Simulation summary

r²SCAN run on Fe₃Ga₂ (R3̄m), interstitial He finished: interstitial helium binding energy = -1.08 eV, relaxation volume of one He interstitial = 5.2 Å3, change in total magnetization of the cell upon insertion of one He atom = 0.60 μ_B
r²SCAN run on Ta₃SiC₂ (P6₃/mmc), interstitial He (remark: with the framework broken) finished: interstitial helium binding energy = -3.10 eV
r²SCAN run on Zr3RuO (Cmcm), interstitial He finished: interstitial helium binding energy = -2.71 eV, relaxation volume of one He interstitial = 5.5 Å3, change in total magnetization of the cell upon insertion of one He atom = 0.00 μ_B
r²SCAN run on Sc₅S₆ (C2/m), interstitial He finished: interstitial helium binding energy = -0.48 eV, relaxation volume of one He interstitial = 4.1 Å3, change in total magnetization of the cell upon insertion of one He atom = 0.00 μ_B
r²SCAN run on YZr₅N₄ (C2/m), interstitial He finished: interstitial helium binding energy = -2.44 eV, relaxation volume of one He interstitial = 4.5 Å3, change in total magnetization of the cell upon insertion of one He atom = 0.00 μ_B
r²SCAN run on AuTaS2 (P-6m2), interstitial He finished: interstitial helium binding energy = -1.13 eV, relaxation volume of one He interstitial = 5.5 Å3, change in total magnetization of the cell upon insertion of one He atom = 0.00 μ_B
r²SCAN run on ScHf₅N₄ (C2/m), interstitial He finished: interstitial helium binding energy = -2.88 eV, relaxation volume of one He interstitial = 4.5 Å3, change in total magnetization of the cell upon insertion of one He atom = 0.00 μ_B
r²SCAN run on Pd₅B (P2₁/c), interstitial He finished: interstitial helium binding energy = -3.05 eV, relaxation volume of one He interstitial = 9.4 Å3, change in total magnetization of the cell upon insertion of one He atom = 0.00 μ_B
r²SCAN run on ScSi₃ (Cmcm), interstitial He finished: interstitial helium binding energy = -2.13 eV, relaxation volume of one He interstitial = 11.9 Å3, change in total magnetization of the cell upon insertion of one He atom = 0.00 μ_B
r²SCAN run on Sc5HfN4 (C2/m), interstitial He finished: interstitial helium binding energy = -1.99 eV, relaxation volume of one He interstitial = 3.9 Å3, change in total magnetization of the cell upon insertion of one He atom = 0.00 μ_B
r²SCAN run on Cd₂Zn₂Te₃Se (C2), interstitial He finished: interstitial helium binding energy = -0.42 eV, relaxation volume of one He interstitial = 4.1 Å3, change in total magnetization of the cell upon insertion of one He atom = 0.00 μ_B
r²SCAN run on IrPt₂ (P3̄m1), interstitial He finished: interstitial helium binding energy = -5.12 eV, relaxation volume of one He interstitial = 9.3 Å3, change in total magnetization of the cell upon insertion of one He atom = 0.00 μ_B